Computed values

* LuGeS [P4/nmm]: optB86b-vdW density of states within about 0.4 eV of the Fermi energy 0.313 states/eV per atom
* IrRhPt4Al6 [I4/mmm]: hybrid DFT (HSE06) density of states within about 0.4 eV of the Fermi energy 0.239 states/eV per atom, G_VRH 71.05 GPa, VRH-averaged elastic modulus E 189.1 GPa, elastic stiffness c11 292.2 GPa, elastic stiffness c12 130.2 GPa, elastic stiffness c13 160.3 GPa
* Nb2WMo [P4/mmm]: DFT (PBEsol) density of states within about 0.4 eV of the Fermi energy 0.674 states/eV per atom, frequency of the highest optical mode at Γ in the computed cell 267.9 1/cm
* O12PY6 [R-3]: DFT-LDA density of states within about 0.4 eV of the Fermi energy 0.582 states/eV per atom
* B2FeNi2Pd [Fmm2]: hybrid DFT (HSE06) (remark: not the ground state) density of states within about 0.4 eV of the Fermi energy 0.323 states/eV per atom, spin polarization P close to the Fermi level -32.41 %, highest spin magnetic moment among all atomic sites 3.221 μB
* Al8Cu2RhTi [P422]: hybrid DFT (HSE06) density of states within about 0.4 eV of the Fermi energy 0.359 states/eV per atom
* AuPd7 [C2/m]: DFT (r2SCAN) density of states within about 0.4 eV of the Fermi energy 1.603 states/eV per atom, frequency of the highest optical mode at Γ in the computed cell 211.5 1/cm, ΔE_mix vs. P63/mmc Pd and P63/mmc Au -21.45 meV atom⁻¹
* Ag4Pd3Pt [C222]: HISS density of states within about 0.4 eV of the Fermi energy 0.232 states/eV per atom, ΔH_mix relative to PdAg (I41/amd) and PtAg (I41/amd) -0.415 meV atom⁻¹